Q: What does r2SCAN give for GaGeLa₂Zn₂ (space group P6̄m2, No. 187)?
A: The mean density of states in a window of roughly ±0.2 eV centred on E_F is 0.903 states/eV per atom, the direction-averaged Drude plasma frequency is 3.068 eV, the ω_p (basal plane) is 3.546 eV, the Drude plasma energy ħω_p along the c axis is 1.758 eV, the orientation-averaged ρλ product is 17.74 10⁻¹⁶ Ω m² and the resistivity–mean free path product in the basal plane is 13.85 10⁻¹⁶ Ω m².

Task: estimate the LDA result for Mn₂PtW (space group P4/mmm, No. 123) (+1.6% uniaxial strain along [110]).
Answer: mean density of states in a window of roughly ±0.2 eV centred on E_F 0.959 states/eV per atom, Fermi velocity averaged over the Fermi surface 3.337 10⁵ m/s, spin polarisation near the Fermi level -14.28 %, largest local magnetic moment (spin contribution) 0.827 μ_B, energy relative to the unstrained structure 3.940 meV atom⁻¹ and axial stress under uniaxial loading (tensile positive) 6.400 GPa

Task: estimate the r2SCAN result for F₆RaRb (space group Pm3̄, No. 200) (+2% uniaxial strain along [001]).
Answer: mean density of states in a window of roughly ±0.2 eV centred on E_F 1.359 states/eV per atom, energy relative to the unstrained structure 0.590 meV atom⁻¹ and axial stress under uniaxial loading (tensile positive) 0.476 GPa

Q: What does TASK give for L10 IrV (+1.8% shear strain between [110] and [001])?
A: The mean density of states in a window of roughly ±0.2 eV centred on E_F is 1.014 states/eV per atom and the Fermi velocity averaged over the Fermi surface is 4.638 10⁵ m/s.

Q: What does r2SCAN give for CSe₂Ta₂ (space group R3̄m, No. 166)?
A: The mean density of states in a window of roughly ±0.2 eV centred on E_F is 0.181 states/eV per atom.

Q: What does r2SCAN+SOC give for Au₂Ge₂Y (space group I4/mmm, No. 139) (at 9 GPa)?
A: The mean density of states in a window of roughly ±0.2 eV centred on E_F is 0.217 states/eV per atom.

Task: estimate the HSE12 result for Pd5Zn2Cu (space group I4/mmm) (remark: doubtful).
Answer: mean density of states in a window of roughly ±0.2 eV centred on E_F 0.189 states/eV per atom

Q: What does HSEsol+SOC give for NbRu₃ (space group P6₃/mmc, No. 194) (on the lattice of VRu3)?
A: The mean density of states in a window of roughly ±0.2 eV centred on E_F is 0.754 states/eV per atom.

Task: estimate the HSE06 result for Hf₆N₂O (space group P3̄1m, No. 162).
Answer: mean density of states in a window of roughly ±0.2 eV centred on E_F 0.368 states/eV per atom

Q: What does optB88-vdW give for CHf₃Sn (space group Pm3̄m, No. 221)?
A: The mean density of states in a window of roughly ±0.2 eV centred on E_F is 0.756 states/eV per atom, the VRH shear modulus G is 14.43 GPa, the Young's modulus E in the Hill approximation is 41.91 GPa, the elastic tensor component C11 is 177.4 GPa, the elastic tensor component C12 is 129.2 GPa and the elastic tensor component C44 is 10.11 GPa.

Task: estimate the r2SCAN+SOC result for AgAl7 (space group Pmmm).
Answer: mean density of states in a window of roughly ±0.2 eV centred on E_F 0.382 states/eV per atom

Q: What does HSE06 give for La₃S₄Sc (space group Cmmm, No. 65)?
A: The mean density of states in a window of roughly ±0.2 eV centred on E_F is 0.446 states/eV per atom.

Q: What does HISS give for SiTiW (space group P4/nmm, No. 129)?
A: The mean density of states in a window of roughly ±0.2 eV centred on E_F is 0.516 states/eV per atom.

Q: What does HSE06 give for In₃Mg₃PtRh₂ (space group P6̄2m, No. 189)?
A: The mean density of states in a window of roughly ±0.2 eV centred on E_F is 0.344 states/eV per atom.

Q: What does HSE06 give for AuInSn (space group R3̄m, No. 166)?
A: The mean density of states in a window of roughly ±0.2 eV centred on E_F is 0.312 states/eV per atom.

Task: estimate the r2SCAN result for MgLa2Y (space group P4mm).
Answer: mean density of states in a window of roughly ±0.2 eV centred on E_F 1.262 states/eV per atom and Fermi velocity averaged over the Fermi surface 2.898 10⁵ m/s

Task: estimate the PBEsol result for Cu2Fe2Te3S (space group C2) (remark: not the ground state).
Answer: mean density of states in a window of roughly ±0.2 eV centred on E_F 0.806 states/eV per atom, spin polarisation near the Fermi level -19.27 % and largest local magnetic moment (spin contribution) 2.243 μ_B

Task: estimate the r2SCAN result for TaW3Mo4 (space group Pmmm) (+1.5% biaxial strain in the (100) plane, other dimensions held).
Answer: mean density of states in a window of roughly ±0.2 eV centred on E_F 0.499 states/eV per atom, energy relative to the unstrained structure 14.78 meV atom⁻¹ and average in-plane normal stress (+ tensile, − compressive) 9.348 GPa

Q: What does HSE06 give for LaPtZn (space group P-6m2)?
A: The mean density of states in a window of roughly ±0.2 eV centred on E_F is 0.518 states/eV per atom and the Fermi velocity averaged over the Fermi surface is 5.723 10⁵ m/s.

Task: estimate the r2SCAN result for MgPd5 (space group Cmmm) (at 3 GPa).
Answer: mean density of states in a window of roughly ±0.2 eV centred on E_F 0.943 states/eV per atom

Q: What does PBEsol give for AuPdTi (space group I4mm, No. 107) (-1% biaxial strain in the (110) plane)?
A: The mean density of states in a window of roughly ±0.2 eV centred on E_F is 0.504 states/eV per atom, the Fermi velocity averaged over the Fermi surface is 3.710 10⁵ m/s, the energy relative to the unstrained structure is 3.943 meV atom⁻¹ and the average in-plane normal stress (+ tensile, − compressive) is -4.197 GPa.

Task: estimate the PBEsol result for PRu₂SiY (space group I4mm, No. 107) (on the lattice of YFe2SiP).
Answer: mean density of states in a window of roughly ±0.2 eV centred on E_F 0.422 states/eV per atom

Task: estimate the PBEsol result for PdAuIn2 (space group P-3m1) (+1.5% biaxial strain in the (0001) plane).
Answer: mean density of states in a window of roughly ±0.2 eV centred on E_F 0.405 states/eV per atom, Fermi velocity averaged over the Fermi surface 9.553 10⁵ m/s, energy relative to the unstrained structure 4.261 meV atom⁻¹ and average in-plane normal stress (+ tensile, − compressive) 2.151 GPa

Task: estimate the PBEsol result for Ca₂P (space group Pnnm, No. 58) (on the lattice of Sr2P).
Answer: mean density of states in a window of roughly ±0.2 eV centred on E_F 0.920 states/eV per atom, direction-averaged Drude plasma frequency 2.301 eV and orientation-averaged ρλ product 26.32 10⁻¹⁶ Ω m²